NiSi (Pnma, No. 62), Ge_Si defect, MnP structure, 96-atom host supercell; r²SCAN (remark: not checked against measurements); site preference energy vs. Ge_Ni, Si-rich limit: 2.34 eV; site preference energy relative to interstitial Ge, in the Si-rich limit: 3.19 eV